First-principles data

CsMg$_{4}$PAs$_{2}$ (P4/mmm)
functional: optPBE-vdW
hole effective mass (harmonic mean over directions): 1.073 m_e
shear modulus (VRH average): 20.47 GPa
Young's modulus E in the Hill approximation: 49.95 GPa
elastic constant C$_{11}$: 81.09 GPa
elastic constant C$_{12}$: 14.56 GPa

CsNa2LaCl6 (R3)
functional: DFT-PBEsol
remark: doubtful
hole effective mass (harmonic mean over directions): 2.743 m_e

AuS$_{2}$I (C222$_{1}$)
functional: r²SCAN+D3(BJ)
remark: doubtful: two programs disagree under rVV10
hole effective mass (harmonic mean over directions): 0.731 m_e

HgTl$_{2}$SnI$_{4}$ (C2/m)
functional: r²SCAN+SOC
remark: doubtful
hole effective mass (harmonic mean over directions): 0.560 m_e

CdHgBe$_{4}$S$_{6}$ (P3m1)
functional: DFT-PBEsol
hole effective mass (harmonic mean over directions): 0.656 m_e
shear modulus (VRH average): 35.32 GPa
Young's modulus E in the Hill approximation: 92.02 GPa
elastic constant C$_{11}$: 117.8 GPa
elastic constant C$_{12}$: 47.27 GPa

CsCdTlCl$_{6}$ (P312)
functional: HLE17
remark: doubtful
hole effective mass (harmonic mean over directions): 5.136 m_e

KLaTl$_{2}$I$_{6}$ (R3)
functional: DFT (r2SCAN)
hole effective mass (harmonic mean over directions): 1.110 m_e

Na$_{4}$Ag$_{2}$Br$_{3}$Cl$_{3}$ (Amm2)
functional: DFT (r2SCAN)
hole effective mass (harmonic mean over directions): 0.745 m_e
max. Γ phonon freq. (computed cell): 192.0 cm⁻¹
excess enthalpy over a mechanical mixture of I4/mmm Na$_{2}$AgCl$_{3}$ and I4/mmm Na$_{2}$AgBr$_{3}$: 7.451 meV per atom